Calculated properties

orthorhombic Au2 Ge1 K2 Se4 (space group Fddd, no. 70)
functional: DFT-r2SCAN
remark: doubtful: it includes the strain energy of another functional's geometry
enthalpy of formation: -0.73 eV per atom

triclinic Mo3 S8 W1 (space group P1, no. 1), point defect Sc<sub>Mo</sub> (site 2 of 3), substitution level 1/12
functional: DFT-PBEsol
remark: doubtful
net μ<sub>spin</sub> per cell: 0.287 Bohr magnetons
maximum local spin moment: 0.042 Bohr magnetons

NaN3 (space group C2/m), (100) surface, 11.8 Å film
functional: DFT-PBEsol
specific surface energy: 0.15 J/m²

triclinic Ga1 In1 N4 O2 P2 (space group P1, no. 1)
functional: revPBE
remark: doubtful
hole effective mass m<sub>h</sub>* harmonically averaged over directions: 2.058 m_e

triclinic Hf1 N6 Ti4 Zr1 (space group P-1, no. 2), neutral point defect V<sub>N</sub> (next to 6 Ti), 24-atom cell, chemical potentials of the pure elements
functional: MACE-MPA-0 (machine-learned potential)
E<sub>form</sub>: 2.69 eV

Ti2AlN (space group P63/mmc), Zn substituting for Al, 25% Zn
functional: DFT-PBEsol
electronic density of states near the Fermi level (within about 0.4 eV): 0.446 states/eV per atom

TaWS3Se (space group C2/m), sheet, 2 layers
functional: r2SCAN+rVV10
cleaving energy: 0.39 J/m²

orthorhombic Si3 Sn1(100) slab (space group Fmm2, no. 42), 8.1-Å-thick slab passivated with hydrogen
functional: PW91
remark: doubtful: it includes the strain energy of another functional's geometry
surface energy referenced to the bulk and molecular H<sub>2</sub>: 0.161 J/m²